Simulation summary

## hexagonal Sc3Zn4Si2 (space group P-62m)
PBEsol+SOC results
remark: doubtful: it includes the strain energy of another functional's geometry
E_f: -0.6 eV/atom

## Hf4GaSi (space group I422)
PET-MAD-S 1.6 (machine-learned potential) results
E_f: -0.6 eV/atom

## orthorhombic Cr4Ni (space group Fmmm)
PET-OMat-S (machine-learned potential) results
E_f: 0.0 eV/atom

## orthorhombic MgZn2Te3 (space group Cmc21)
r2SCAN+SOC results
remark: doubtful: it includes the strain energy of another functional's geometry
E_f: -0.7 eV/atom

## rhombohedral BaZrP2 (space group R-3m)
DFT-PBEsol results
E_f: -1.2 eV/atom

## tetragonal SrMgTiPt2 (space group I-4m2)
hybrid DFT (HSE06) results
remark: doubtful: it includes the strain energy of another functional's geometry
E_f: -0.8 eV/atom

## trigonal Ga4B2As3Sb3 (space group P3m1)
DFT-PBEsol results
E_f: 0.2 eV/atom

## monoclinic Zn2PbSnTe4 (space group P2/m)
DFT-PBEsol results
E_f: -0.2 eV/atom

## orthorhombic La6In2GaGe (space group F222)
OFR2 results
remark: doubtful: it includes the strain energy of another functional's geometry
E_f: -0.6 eV/atom

## TiZn3 (space group P63/mmc)
PET-OMAD-S (machine-learned potential) results
E_f: -0.2 eV/atom

## 14H polytype of lead diiodide, 2D form, 1L
r2SCAN+rVV10+SOC results
E_f: -0.9 eV/atom

## LuSc3H4O4Se4 (space group Cm)
AM05 results
remark: doubtful: it includes the strain energy of another functional's geometry
E_f: -1.9 eV/atom

## tetragonal Ti4VGe3 (space group I4/mcm)
PET-OMAD-S (machine-learned potential) results
E_f: -0.7 eV/atom

## tetragonal MgZrPd2 (space group P4/mmm)
hybrid DFT (HSE06) results
remark: doubtful: it includes the strain energy of another functional's geometry
E_f: -0.8 eV/atom

## monoclinic MnZnF4 (space group P21/c)
hybrid DFT (HSE06) results
remark: not the ground state
E_f: -2.7 eV/atom

## MnCoO4 (space group C2/m), sheet, 1 layer
r2SCAN+D3(BJ) results
E_f: -1.4 eV/atom

## cubic zirconium pyrovanadate (space group Pa-3)
DFT (LDA) results
remark: doubtful: it includes the strain energy of another functional's geometry
E_f: -3.0 eV/atom

## CoAgCu5 (space group R3m)
DFT-PBEsol results
E_f: 0.1 eV/atom

## rhombohedral CuAgIrBr6 (space group R3)
SevenNet-0 (machine-learned potential) results
remark: doubtful: it includes the strain energy of another functional's geometry
E_f: -0.4 eV/atom

## Ba3As (space group R-3m)
MS-PBEl results
remark: doubtful: it includes the strain energy of another functional's geometry
E_f: -0.7 eV/atom

## tetragonal Mg2Cd3S4Te (space group I-4m2)
PET-OMat-S (machine-learned potential) results
E_f: -0.9 eV/atom

## monoclinic Zr2SnTiTe8 (space group C2/m)
DFT (LDA) results
remark: doubtful: it includes the strain energy of another functional's geometry
E_f: -0.6 eV/atom

## hexagonal Sc3RhAl3Sn2 (space group P-62m)
r2SCAN-L results
remark: doubtful: it includes the strain energy of another functional's geometry
E_f: -0.7 eV/atom

## LaNiAgSi2 (space group P4/nmm)
WC results
remark: doubtful: it includes the strain energy of another functional's geometry
E_f: -0.7 eV/atom